a free-standing (111) film of 8 cation layers cut from polar orthorhombic (Pca21) ZrO2, polar axis c, bare; one-shot HSE06 on r2SCAN+rVV10 orbitals and geometries (remark: this method missed its lab check; the k-mesh can miss a band edge); ionization energy from the bulk VBM at the positive polar surface 6.89 eV; IP (bulk VBM, P⁻ surface) 9.44 eV
the reaction CH3N(CH)CH2* → CH3N(CH)CH* + H* on Ni(111); harmonic transition-state theory on optB88-vdW//rev-vdW-DF2 (remark: the same calculation in rev-vdW-DF2 missed its lab check on barriers); log10 k_fwd (s⁻¹) at 200 °C 8.8; log10 k_fwd (s⁻¹) at 300 °C 9.7; log10 k_fwd (s⁻¹) at 400 °C 10.3; log10 of the reverse reaction rate per site in s⁻¹ at unit coverages and 300 °C 7.6
amorphous InGaZnO4 with a low mass density of 5.53 g cm⁻³, O atom (bonded to 3 In and 1 Zn; 3.16 Å from the defect) at an O vacancy holding two H (charge 0; as two H on metals; the missing O was bonded to 3 In and 1 Ga; nearest metals Ga at 1.9 Å, In at 2.3 Å, In at 2.4 Å, In at 2.8 Å and In at 3.6 Å); DFT-r2SCAN (remark: such values missed their lab check; a learned potential made the glass; includes a lasting rearrangement of the glass); ¹⁷O C_Q -1.80 MHz; EFG asymmetry parameter η 0.09
F_O in amorphous In-Ga-Zn-O (In:Ga:Zn = 3:1:2), O site, first-shell In at 2.10, 2.18, 2.21 and 2.27 Å in the undefected cell; DFT-HSE06 (remark: a learned potential made the glass; not checked against measurements; one site in one model; in a larger cell the conduction band may take its electrons; includes a lasting rearrangement of the glass); (1+/1-) defect level below the bottom of the conduction band -1.35 eV
a-In-Ga-O (cation ratio In:Ga = 1:1), Ga atom (bonded to 4 O; 3.97 Å from the defect) at interstitial H (charge +1; as a hydroxyl; nearest metals Ga at 2.3 Å, Ga at 2.3 Å, Ga at 2.5 Å, Ga at 2.9 Å and In at 3.2 Å); HSE06 on r2SCAN geometries (remark: such values missed their lab check; a learned potential made the glass; the sign means little, as η is near 1); C_Q(⁷¹Ga) 12.1 MHz
gas-phase oxidative-addition pathway from RhCl(PF3) + SiH4 to RhH(SiH3)Cl(PF3); ωB97X-D3(BJ); ΔS of reaction at 1 bar and 298 K -145.4 J/(mol K); ΔZPE_rxn 8.3 kJ mol⁻¹
Si(100)-(2×1), with one F on each dimer atom, N atom (bonded to H and 2 C, and to Si of the surface) of intact adsorbed HNMe2, coverage 0.85 per nm²; HSE06 ΔSCF on r2SCAN+rVV10 geometries; BE(N 1s) relative to E_vac of the surface prior to adsorption (single-line experimental calibration) 406.51 eV
the reaction CH2C* → CH2* + C* on Al-terminated RuAl(100); rev-vdW-DF2 (remark: not checked against measurements); ΔE of reaction with adsorbates at infinite separation 0.53 eV
m-hafnium dioxide, Bi_Hf, Δμ_i = 0 for all elements, relative to the elemental phases; rev-vdW-DF2 with HSE06 band edges (remark: not checked against measurements); defect formation energy with E_F halfway between the VBM and CBM 7.83 eV; ground-state defect charge for E_F − E_V = E_g/2 -1 e
a-Ga-Zn-O (cation ratio Ga:Zn = 5:1), Ga atom (bonded to 5 O; 3.86 Å from the defect) at interstitial H (charge -1; as a hydroxyl; nearest metals Ga at 2.3 Å, Zn at 2.4 Å, Ga at 2.5 Å, Ga at 2.6 Å and Ga at 2.7 Å); DFT-r2SCAN (remark: such values missed their lab check; a learned potential made the glass; metals trap two of the electrons, and in HSE06 such forms are almost never as stable as charge +1; includes a lasting rearrangement of the glass); C_Q(⁷¹Ga) 16.3 MHz; EFG asymmetry parameter η 0.07
fluorinated α-Al2O3 (0001) surface with an F coverage of 10.2 nm⁻², reaction AlBr2* + F* + HBr(g) → AlBr3* + HF(g) at a top Al atom (originally bonded to 3 F and 3 O), rebuilt surface structure, A_cell = 1.37 nm²; rev-vdW-DF2//r2SCAN+rVV10 (remark: not checked against measurements; a state may be metastable; the starting site has a lower form; the surface has many rebuilt forms, and lower ones may exist); ligand uptake energy (negative = exothermic) 0.44 eV
PH2* → PH* + H* step on the Si-terminated RhSi(011) slab (MnP prototype, axes b < a < c); harmonic transition-state theory on r2SCAN+rVV10//rev-vdW-DF2 (remark: the same calculation in rev-vdW-DF2 missed its lab check on barriers); log10 k_fwd (s⁻¹) at 200 °C 8.4; log10 k_fwd (s⁻¹) at 300 °C 9.3; log10 k_fwd (s⁻¹) at 400 °C 9.9; log10 of the reverse reaction rate per site in s⁻¹ at unit coverages and 300 °C 7.7
amorphous SiO2 with 4.1 OH/nm², reaction [C2H3O2]* + Ru(EtCp)(NC4H4) → EtCp* + [C2H3O2]Ru(NC4H4) (Ru(EtCp)(NC4H4) = (ethylcyclopentadienyl)(pyrrolyl)ruthenium) at a full inhibitor layer of acetic acid (bound by AcOH + OH* → C2H3O2* + H2O; 3.4 per nm²), surface cell area 1.45 nm²; optB88-vdW//r2SCAN+rVV10 (remark: not checked against measurements; a higher saddle may lie on the way; from a constrained structure, not a true saddle; one patch of a glass that a learned potential made; the slab has a lower form); transition-state energy referenced to the reactants at infinite separation 1.71 eV; E_TS − E_IS, with the adsorbed state as initial state (IS) 2.68 eV
interstitial O2 molecule in a-InGaZnO of composition In:Ga:Zn = 1:4:1, site next to a void, relaxing at q = 0 to triplet O2 with no O–metal bonds, Fermi level at the CBM, referenced to gas-phase O2; DFT-HSE06 (remark: a learned potential made the glass; not checked against measurements, and a related check on crystals missed; without dispersion; one site in one model); charged-state formation energy (q = 0) 0.92 eV; charged-state formation energy (q = -1) -0.04 eV; charged-state formation energy (q = -2) -0.70 eV
YAG (yttrium aluminum garnet) (Ia-3d, No. 230), Ru_Y; DFT-HSE06; zero-phonon energy for electron capture at a centre of charge +1 3.99 eV; E_rel (e⁻ capture at q = +1) 0.98 eV; average vibrational quantum for electron capture by a centre of charge +1 79 meV; lower bound on the electron–phonon coupling strength (Huang–Rhys S) for electron capture at defect charge +1 12.4; classical activation energy for non-radiative electron capture by a centre of charge +1 2.33 eV; peak emission energy E_em for electron capture at charge +1 (if radiative) 3.01 eV
Zr2Zn (I4/mmm), r2SCAN structure; r2SCAN + SOC + Boltzmann transport with a constant mean free path (remark: not checked against measurements; the lattice has imaginary phonons at 295 K in one or more functionals); transverse ordinary magnetoresistance Δρ/ρ_0 (three-axis mean, B × mean free path = 100 T·nm) 0.87 %; transverse ordinary magnetoresistance Δρ/ρ_0 (three-axis mean, B × mean free path = 1000 T·nm) 38 %; longitudinal orbital magnetoresistance Δρ/ρ at Bℓ = 100 T nm, averaged over three axes 0.38 %; longitudinal orbital magnetoresistance Δρ/ρ at Bℓ = 1000 T nm, averaged over three axes 17 %
oxidation by aqueous peracetic acid (PAA) of the Si-H bond in silicon modeled as a SiH2(SiH3)-H cluster, stepwise oxidation mechanism, 3 additional explicit waters, etchant concentration 1 mol/L; ωB97M-V/C-PCM//B3LYP-D4 (remark: this method missed its lab check); reactant-complex free energy at 25 °C, referenced to the free reactants 34.3 kJ mol⁻¹; free energy of the Si–O bond-forming transition state TS1 relative to the isolated reactants at 25 °C 142.1 kJ mol⁻¹; Gibbs energy of the addition intermediate at 25 °C measured from the isolated reactants 117.0 kJ mol⁻¹; free energy of the second transition state (H–O bond forming, Si–H and O–O bonds breaking, hydrogen transfer) with respect to the isolated reactants at 25 °C 153.9 kJ mol⁻¹; ΔG_PC relative to isolated reactants (T = 25 °C) -387.1 kJ mol⁻¹
amorphous In-Ga-Zn oxide (In:Ga:Zn = 5:1:6), O atom (bonded to 3 In and 1 Zn at 1.97 to 2.18 Å), defect-free, quenched sample 3; r2SCAN with semicore states (remark: such values missed their lab check; a learned potential made the glass; the sign means little, as η is near 1); ¹⁷O C_Q -1.45 MHz
4H-SiC (P63mc) with P on 6.25% of the Si sites (3.0×10²¹ cm⁻³), periodic array of neutral dopants, site beside 4 C (quasi-cubic), at the undoped r2SCAN lattice, site symmetry 3m, no spin-orbit coupling; LAK on r2SCAN geometries (remark: not checked against measurements; another form is close in energy, and other methods may prefer it); cell volume times rms matrix element of the dopant potential between conduction states separated by 1.18 Å⁻¹ and lying 0.00 eV from the band edge 20 eV Å³
intermediate in the aqueous cleavage of the Si-O bond of Si(SiH3)3-OH (a cluster model of silicon) by HF2⁻, 3 further explicit waters, etchant at 1 mol/L, associative path; at this point: adduct; B3LYP-D4/C-PCM; Si–O(leaving group) distance 1.882 Å; d(Si–F) of the new bond 1.845 Å; angle between the newly bound group and the leaving group at the reaction center 178 deg
a-In-Zn-O (cation ratio In:Zn = 1:1), In atom (bonded to 6 O at 2.15 to 2.31 Å), pristine structure from quench run 4; r2SCAN with semicore states (remark: such values missed their lab check, which had only other elements; a learned potential made the glass); C_Q(¹¹⁵In) 116 MHz
gas-phase reaction YCl3(AsH3) → YCl3 + AsH3; ωB97M-V//PBE0-D3(BJ) (remark: not checked against measurements); BDE_298 68.4 kJ mol⁻¹; ΔG_r at 298 K and 1 bar 30 kJ mol⁻¹; ΔG_r at 500 K and 1 bar 1 kJ mol⁻¹; ΔG_r at 700 K and 1 bar -27 kJ mol⁻¹
bare Mo(110) surface, reaction C2H5S* → C2H5* + S* at a full inhibitor layer of ethanethiol (bound by EtSH → C2H5S* + ½ H2; 5.9 per nm²), surface cell area 1.54 nm²; rev-vdW-DF2//r2SCAN+rVV10 (remark: r2SCAN+rVV10 missed its lab check on layers' densities and losses); activation energy barrier 0.60 eV
polar orthorhombic (Pca21) ZrO2 with Gd on 12.5% of the cation sites and compensating vacancies on 3.12% of the O sites, (111) film at 0% biaxial strain, one quasi-random Zr28Gd4O62 cell; r2SCAN+rVV10 (remark: a more distorted form of the stress-free polar phase is lower); mean Bader net atomic charge on gadolinium 2.22 e; mean Bader net atomic charge on zirconium 2.68 e; mean Bader net atomic charge on oxygen -1.35 e
an isolated pair of neutral Ge and Sr atoms, lowest electronic state found, relative to the separate atoms; scalar-relativistic Hartree-Fock (remark: not checked against measurements); V(r = 0.7 Å) 605.3 eV; V(r = 0.8 Å) 362.6 eV; V(r = 0.9 Å) 230.6 eV; V(r = 1 Å) 152.8 eV; V(r = 1.1 Å) 103.4 eV; V(r = 1.2 Å) 70.64 eV
Ti(N(CH3)2)2Cl2* + AlH2* → Ti(N(CH3)2)2Cl* + AlH2Cl* on the Al-terminated Al3Ti(110) surface; harmonic transition-state theory on optB88-vdW//rev-vdW-DF2 (remark: the same calculation in rev-vdW-DF2 missed its lab check on barriers); log10 k_fwd (s⁻¹ per site, unit coverages) at 200 °C 7.5; log10 k_fwd (s⁻¹ per site, unit coverages) at 300 °C 8.5; log10 k_fwd (s⁻¹ per site, unit coverages) at 400 °C 9.2; log10 of the reverse reaction rate per site in s⁻¹ at unit coverages and 300 °C 5.7
the reaction 4/3 AlH3(N(CH3)3)(g) + RuCl4(g) → Ru(s) + 4/3 AlCl3(g) + 4/3 N(CH3)3(g) + 2 H2(g); optB88-vdW//rev-vdW-DF2 (remark: this method missed its lab check, putting depositions too far uphill); electronic energy of reaction -5.71 eV; Gibbs free energy of reaction at 200 °C and 1 bar partial pressure of each gas -7.10 eV; Gibbs free energy of reaction at 300 °C and 1 bar partial pressure of each gas -7.36 eV; Gibbs free energy of reaction at 400 °C and 1 bar partial pressure of each gas -7.63 eV
In-Ga-Zn oxide (amorphous, 2:3:1 metal atomic ratio), Ga atom (bonded to 4 O; to 5 O without the defect; 2.44 Å from the defect) at an O vacancy holding one H (charge +1; as H on metal; the missing O was bonded to 1 In and 2 Ga; nearest metals Ga at 2.0 Å, In at 2.0 Å, Ga at 2.4 Å, Ga at 3.5 Å and Zn at 3.5 Å); LAK on r2SCAN geometries (remark: such values missed their lab check; a learned potential made the glass; the sign means little, as η is near 1); C_Q(⁷¹Ga) 13.5 MHz
amorphous In-Ga-Zn oxide (In:Ga:Zn = 4:1:1), O atom (bonded to 2 In and 1 Ga; 2.63 Å from the defect) at interstitial H (charge -1; as H on metal; nearest metals Zn at 1.7 Å, In at 2.1 Å, Ga at 2.2 Å, In at 3.2 Å and In at 3.7 Å); DFT-r2SCAN (remark: such values missed their lab check; a learned potential made the glass; usually not the lowest form at this charge; includes a lasting rearrangement of the glass); ¹⁷O C_Q 4.35 MHz; EFG asymmetry parameter η 0.78
wurtzite-structure GaN containing 4.17 at.% calcium and 4.17 at.% silicon relative to total cations, cell relaxed to zero stress, single Ga44Ca2Si2N48 SQS, all units switched together via the layered hexagonal phase; DFT-r2SCAN (remark: not checked against measurements); polarisation switching barrier 478.7 meV per formula unit; energy of the switched state relative to the initial state, with the dopant sites unchanged 1.8 meV per formula unit; switched charge density along c divided by two (P_s) 132.5 μC/cm²
a Si dangling bond (backed by two Si and one O) near the interface of HfO2/SiO2 on Si(001), 0.6 Å into the Si from interface 1, the upper (001) face of Si against SiO2, total charge 0, reaction: Si• + H2S → Si-SH + H; HISS (remark: one path at one site in one model; the released atom ends up bonded, not free; more than one step, with one saddle converged; not checked against measurements); activation energy of the forward reaction 0.36 eV; reverse barrier 1.40 eV
the reaction AlF2* → AlF* + F* on Al/Ni-terminated NiAl(110); harmonic transition-state theory on r2SCAN+rVV10//rev-vdW-DF2 (remark: the same calculation in rev-vdW-DF2 missed its lab check on barriers); log10 k_fwd (s⁻¹) at 200 °C 3.1; log10 k_fwd (s⁻¹) at 300 °C 4.9; log10 k_fwd (s⁻¹) at 400 °C 6.1; log10 of the reverse reaction rate per site in s⁻¹ at unit coverages and 300 °C 12.1